First-principles data

crystal & symmetry & functional & result \\
\hline
rhombohedral Ba$_2$NiCuIn$_6$ & R$\bar{3}$m & r2SCAN & nearest neighbours (Ni–In) 2.55 Å; nearest neighbours (Cu–In) 2.71 Å; nearest neighbours (Ba–In) 3.67 Å \\
monoclinic Sr$_3$(SeO$_3$)$_2$I$_2$ & C2 & r2SCAN & energy above hull 0.0 meV/atom; cohesive energy 4.37 eV/atom; density 4.57 g/cm³; formation energy with spin-orbit coupling -2.055 eV/atom \\
monoclinic GaCrF$_5$ & C2/c & r²SCAN+U & Curie Weiss temperature -4.4 K \\
SrRu2Al2B & P4/mmm & r2SCAN & interband ε2 (3 eV) 9.0; interband ε2 (5 eV) 7.0 \\
La6RuAu2 & P21/c & r2SCAN & states at the Fermi level 0.99 per eV per atom \\
orthorhombic BaAu$_{10}$In$_2$ & Fmmm & r2SCAN & interband ε2 (0.5 eV) 76; interband ε2 (0.75 eV) 68; interband ε2 (1 eV) 61; interband ε2 (1.25 eV) 49; interband ε2 (1.5 eV) 32; interband ε2 (2 eV) 17 \\
orthorhombic silver(II) sulfate & Pnma & r2SCAN & net magnetic moment 0.00 μB/atom \\
orthorhombic CuZrTiO$_5$ & P2$_1$2$_1$2$_1$ & r2SCAN & gap slope with pressure 0.2 meV/GPa; theoretical gap slope with log volume -0.03 eV; theoretical least direct gap slope with log volume -0.45 eV; log moment slope with log volume 0.07; hydrostatic bulk modulus 154 GPa \\
tetragonal Ba$_2$Ir$_3$PtSn$_4$ & P$\bar{4}$m2 & r2SCAN & plasma frequency 3.64 eV; rms Fermi velocity 3.92 ×10⁵ m/s; resistivity times mean free path 16.0 ×10⁻¹⁶ Ω m²; lowest plasma frequency 1.62 eV; highest plasma frequency 4.30 eV; resistivity times mean free path along best axis 11.6 ×10⁻¹⁶ Ω m² \\
tetragonal Nb$_5$MnRu$_{10}$B$_4$ & P4/m & r2SCAN & elastic constant (C11) 459 GPa; elastic constant (C12) 197 GPa; elastic constant (C13) 172 GPa; elastic constant (C33) 476 GPa; elastic constant (C44) 156 GPa; elastic constant (C66) 153 GPa \\
tetragonal CePt$_2$Ge$_2$ & P4/nmm & r2SCAN & volume 19.1 Å³/atom \\
tetragonal NaLiUF$_6$ & P4$_2$nm & HSE06 & theoretical band gap 3.66 eV \\